DFT results

r2SCAN+rVV10 gives La6GeSb2 (Amm2) a net magnetization of 0.2 μB per atom. r2SCAN gives Ruddlesden–Popper Sr3Rh2O7 (remark: the magnetic order is undecided) a net magnetization of 0.2 μB per atom. r2SCANh gives Ag16Zn8TiSi7Se32 (I-4) a net magnetization of 0.0 μB per atom. r2SCAN+rVV10 gives V2Ru intermetallic (I4/mmm) a net magnetization of 0.0 μB per atom. r2SCAN predicts that the copper iron selenide Cu3FeSe4 (P-43m) has a net magnetization of 0.4 μB per atom. HSE06 predicts that beta-VTeO4 (remark: the magnetic order is undecided) has a net magnetization of 0.2 μB per atom. r2SCAN+D4 gives HfBi2 (P-3m1) a net magnetization of 0.0 μB per atom. r2SCAN predicts that RuSi31B16P16 (C2) has a net magnetization of 0.0 μB per atom. r2SCAN gives SmMgAu (P-62m) (remark: 4f moments left out) a net magnetization of 0.0 μB per atom. r2SCAN predicts that La2Zn3Ga5 intermetallic (Ibam) has a net magnetization of 0.0 μB per atom. r2SCAN predicts that BePbP2 (I-42d) has a net magnetization of 0.0 μB per atom. r2SCAN+U predicts that corkite (PbFe3(PO4)(SO4)(OH)6) has a net magnetization of 0.0 μB per atom.